First-principles data

- Y4CSn2 [I4/mmm], (1 0 0) surface plane, 9.5 Å film: HSE06 hybrid DFT workfunction 3.20 eV
- Ca2MgAg3 [P-3m1], (10-10) surface plane, 8.7 Å film: HSEsol workfunction 3.24 eV
- SnPtSe4 [C2/m], arsenic substituting for selenium (next to 2 Pt and 1 Sn), 1 in 24: r2SCAN+D3(BJ)-ATM ΔE_sub 1.03 eV
- MoCo2Al [Fm-3m], (1 1 0) surface plane, 4.1 Å film: PBEsol+SOC (remark: doubtful) electronic DOS in a window of about ±0.2 eV centered on the Fermi energy 1.106 states/eV per atom
- W2ReMoSn2 [Cmcm]: r2SCAN meta-GGA average distance between Re and its 13 nearest neighbours 2.919 Å
- Ta2TiVFe2 [C2/m]: DFT (PBEsol) atomic volume 13.8 Å³ per atom
- scandium orthoaluminate perovskite [Pnma], (1 0 0) surface plane, 10.4 Å film: mBEEF calculated energy gap 3.69 eV
- Au3Ag2 [I4/mmm]: DFT (PBEsol) (remark: doubtful) electronic DOS in a window of about ±0.2 eV centered on the Fermi energy 0.302 states/eV per atom